Within rev-vdW-DF2, adsorbed (CH3)3CNH2 on the Mo–Si-terminated t-MoSi2(110) surface (t = tetragonal) (remark: this method missed its lab check) is found to have an adsorption energy (negative values indicate binding) of -1.37 eV and a formation energy relative to CH4(g), NH3(g) and H2(g) of 1.23 eV. Within rev-vdW-DF2//r2SCAN+rVV10, O2 adsorption on OH- and H-covered Ge(100)-2×1, one OH and one H per dimer, all OH on the same side of the row (molecular adsorption, coverage 0.78 nm⁻²) (remark: not checked against measurements; at best metastable, as a reacted form is lower in r2SCAN+rVV10; a bond of the surface opens) is found to have an E_ads (negative for stable adsorption) of -0.97 eV. atomic Cl adsorbed on fluorinated hexagonal La2O3(0001), with 15.0 F per nm² (surface coverage 0.83 /nm²) was studied in rev-vdW-DF2//r2SCAN+rVV10 (remark: not checked against measurements; one of several forms of this termination; the surface is metastable, as it has a lower form), where its E_ads (negative for stable adsorption) equals -1.36 eV and its adsorption energy per half Cl2 molecule consumed, free Cl2 as reference equals 0.06 eV. Within optB88-vdW//rev-vdW-DF2, CO(ads) on IrSi(011) (b < a < c setting) with outermost Si layer (remark: the same calculation in rev-vdW-DF2 missed its lab check) is found to have an adsorption energy (negative values indicate binding) of -1.44 eV and a formation energy relative to CH4(g), H2O(g) and H2(g) of 1.19 eV. Within rev-vdW-DF2//r2SCAN+rVV10, aniline adsorbed on α-cristobalite SiO2(101) with 4.9 Si-CH3 per nm² (molecular adsorption, coverage 0.61 nm⁻²) (remark: not checked against measurements) is found to have an E_ads (negative for stable adsorption) of -0.47 eV. Within RPBE//rev-vdW-DF2, adsorbed SiCl3N(CH3)2 on the Ni-terminated (100) surface of δ-Ni2Si (axis convention b < a < c) (remark: the same calculation in rev-vdW-DF2 missed its lab check) is found to have an adsorption energy (negative values indicate binding) of 0.04 eV and a formation energy w.r.t. CH4(g), NH3(g), SiH4(g), HCl(g) and H2(g) of -0.15 eV. Si3H8 adsorbed on Si-terminated Mo3Si(110) was studied in rev-vdW-DF2 (remark: this method missed its lab check), where its adsorption energy (negative values indicate binding) equals -2.16 eV and its reaction energy of formation from gaseous SiH4 and gaseous H2 equals -2.00 eV. Within r2SCAN+rVV10, H2S adsorbed on bare Ag(111) (coverage 0.87 per nm², intact) (remark: this method missed its lab check) is found to have an E_ads (negative for stable adsorption) of -0.42 eV. AlCl3 on a chlorinated rutile TiO2(110) slab with 2.6 terminal and 2.6 bridging Cl per square nanometre (molecular adsorption, coverage 0.87 nm⁻²) was studied in RPA@PBEsol//r2SCAN+rVV10 (remark: not checked against measurements; depends on the slab's thickness; counts from the monomer, though the vapour can be largely dimers), where its E_ads (negative for stable adsorption) equals -1.48 eV. MgCp2 adsorbed on bare rutile SnO2(110) (molecular adsorption, coverage 0.78 nm⁻²) was studied in ωB97M-V//r2SCAN+rVV10 (remark: not checked against measurements; partly dissociated, with a bond stretched by over 18%; depends on the slab's thickness), where its E_ads (negative for stable adsorption) equals -3.44 eV. CH3C(CH2)OH* on Al/Co-terminated CoAl(110) was studied in r2SCAN+rVV10//rev-vdW-DF2 (remark: the same calculation in rev-vdW-DF2 missed its lab check; the slab's lower magnetic state isn't used), where its adsorption energy (negative values indicate binding) equals -1.88 eV and its formation energy relative to CH4(g), H2O(g) and H2(g) equals 1.85 eV. RuCp2 adsorbed on W(110), with half a layer of O in threefold hollows (2×1) (molecular adsorption, coverage 0.88 nm⁻²) was studied in rev-vdW-DF2 (remark: not checked against measurements), where its E_ads (negative for stable adsorption) equals -0.60 eV. Within rev-vdW-DF2//r2SCAN+rVV10, RuCp2 adsorbed on bare In0.5Ga0.5As(110) (molecular adsorption, coverage 0.69 nm⁻²) (remark: the same calculation in r2SCAN+rVV10 missed its lab check; the alloy is an ordered stand-in) is found to have an E_ads (negative for stable adsorption) of -0.61 eV. Within rev-vdW-DF2//r2SCAN+rVV10, SiH3(NiPr2) on the pristine bixbyite Y2O3 (111) surface (molecular adsorption, coverage 0.52 nm⁻²) (remark: not checked against measurements) is found to have an E_ads (negative for stable adsorption) of -1.40 eV. Within optB88-vdW//rev-vdW-DF2, Ni(CO)4_ad on the mixed Ni–Si termination of NiSi(111) already covered by Si adatoms at an areal density of 5.2 nm⁻² (periodic surface cell of 1.16 square nanometres) (remark: the same calculation in rev-vdW-DF2 missed its lab check on clean surfaces; the surface itself rearranges; an adsorbed state may be short-lived) is found to have an adsorption energy (negative values indicate binding) of -0.43 eV and a ΔE_ads relative to the clean surface (positive = weaker adsorption) of 0.65 eV. Within rev-vdW-DF2, CO on Si-terminated CoSi2(111) with 8.1 O atoms per nm² preadsorbed (periodic surface cell of 1.12 square nanometres) (remark: this method missed its lab check on clean surfaces; the surface itself rearranges; the layer rearranges into a lower form than its reference; the layer has a lower arrangement that the search missed; the search may have missed a lower arrangement of the layer; may include a further rebuilding of the surface) is found to have an adsorption energy (negative values indicate binding) of -1.23 eV and a ΔE_ads relative to the clean surface (positive = weaker adsorption) of 0.30 eV. Within RPBE//rev-vdW-DF2, RuCp2 adsorbed on Al-terminated RuAl(100) precovered with 5.0 C2H5 per nm² (periodic surface cell of 1.61 square nanometres) (remark: the same calculation in rev-vdW-DF2 missed its lab check on clean surfaces) is found to have an adsorption energy (negative values indicate binding) of 0.26 eV and a ΔE_ads relative to the clean surface (positive = weaker adsorption) of 0.12 eV. O2 adsorbate on an unpassivated Si0.5Ge0.5(100) substrate, p(2×2) buckled-dimer reconstruction (molecular adsorption, coverage 0.82 nm⁻²) was studied in r2SCAN+rVV10 (remark: this method missed its lab check; one random arrangement of the alloy; at best metastable, as a reacted form is lower in r2SCAN+rVV10), where its E_ads (negative for stable adsorption) equals -2.37 eV. Within r2SCAN+rVV10//rev-vdW-DF2, adsorbed cyclo-C(CHCH2)CHCHCHCHCH on the (111) surface of molybdenum (remark: the same calculation in rev-vdW-DF2 missed its lab check) is found to have an adsorption energy (negative values indicate binding) of -3.64 eV and a reaction energy of formation from gaseous CH4 and gaseous H2 of 6.49 eV. InMe3 adsorbed on bare α-MoO3(010) (molecular adsorption, coverage 0.77 nm⁻²) was studied in rev-vdW-DF2//r2SCAN+rVV10 (remark: not checked against measurements; the gap nearly closes, so it's sensitive to the cell and method; at best metastable, as a reacted form is lower in r2SCAN+rVV10), where its E_ads (negative for stable adsorption) equals -0.53 eV. Within r2SCAN+rVV10, CdMe2 adsorbed on hydroxylated α-Al2O3(0001), with 15.3 bridging OH per nm² (molecular adsorption, coverage 0.73 nm⁻²) (remark: not checked against measurements) is found to have an E_ads (negative for stable adsorption) of -0.79 eV. Within r2SCAN+rVV10//rev-vdW-DF2, surface-bound SiH3CH2CHCH2 on silicon-terminated NiSi2(111) (remark: the same calculation in rev-vdW-DF2 missed its lab check) is found to have an adsorption energy (negative values indicate binding) of -1.22 eV and a formation energy relative to CH4(g), SiH4(g) and H2(g) of 2.18 eV. adsorbed SiCl4 on Si(111):CH3 with every surface Si site bearing one CH3 (molecular adsorption, coverage 0.87 nm⁻²) was studied in r2SCAN+rVV10 (remark: not checked against measurements), where its E_ads (negative for stable adsorption) equals -0.32 eV. Within r2SCAN+rVV10, acetylacetone (enol) adsorbed on hydroxylated wurtzite ZnO(10-10), with 3.0 terminal OH, 3.0 bridging OH and 3.0 H2O per nm² (coverage 0.75 per nm², intact) (remark: not checked against measurements; at best metastable, as a reacted form is lower in r2SCAN+rVV10) is found to have an E_ads (negative for stable adsorption) of -0.73 eV. Within CCSD(T)-corrected RPA+rSE//r2SCAN+rVV10, SiCl4 adsorbed on a diamond (111) slab with each outermost C capped by one H (molecular adsorption, coverage 1.14 nm⁻²) (remark: not checked against measurements; the cluster correction is less sure than usual) is found to have an E_ads (negative for stable adsorption) of -0.31 eV. CH3C(O)CHO on Cu(111) was studied in optB88-vdW//rev-vdW-DF2 (remark: the same calculation in rev-vdW-DF2 missed its lab check), where its adsorption energy (negative values indicate binding) equals -1.17 eV and its formation energy relative to CH4(g), H2O(g) and H2(g) equals 3.70 eV. Within rev-vdW-DF2, adsorbed cyclo-CH2CH2CH2CH2CH2 on the (0001) surface of cobalt (remark: this method missed its lab check) is found to have an adsorption energy (negative values indicate binding) of -0.51 eV and a reaction energy of formation from gaseous CH4 and gaseous H2 of 2.95 eV. WCl5 adsorbate on 4H-SiC(0001) with a complete Si–H termination layer (molecular adsorption, coverage 1.02 nm⁻²) was studied in RPBE-D3//r2SCAN+rVV10 (remark: not checked against measurements), where its E_ads (negative for stable adsorption) equals -0.41 eV. Within RPBE//rev-vdW-DF2, Al(N(CH3)2)2(iPr-amd) adsorbed on Al/Ni-terminated NiAl(110) (iPr-amd: N,N'-diisopropylacetamidinate) (remark: the same calculation in rev-vdW-DF2 missed its lab check) is found to have an adsorption energy (negative values indicate binding) of 0.40 eV and a formation energy relative to Al(s), CH4(g), NH3(g) and H2(g) of 12.12 eV. Br* on Si-terminated Mo5Si3(110) (* = surface-bound atom) was studied in r2SCAN+rVV10//rev-vdW-DF2 (remark: the same calculation in rev-vdW-DF2 missed its lab check), where its adsorption energy (negative values indicate binding) equals -3.56 eV and its reaction energy of formation from gaseous HBr and gaseous H2 equals -1.87 eV. EtCOOH adsorbed on bare monoclinic WO3(001) (molecular adsorption, coverage 0.92 nm⁻²) was studied in ωB97M-V//r2SCAN+rVV10, where its E_ads (negative for stable adsorption) equals -1.47 eV. AlMe3 adsorbed on hydroxylated monoclinic HfO2(-111), with 2.3 terminal OH and 2.3 bridging OH per nm² (coverage 0.76 per nm², intact) was studied in RPBE-D3//r2SCAN+rVV10 (remark: not checked against measurements; counts from the monomer, though the vapour can be largely dimers), where its E_ads (negative for stable adsorption) equals -1.48 eV.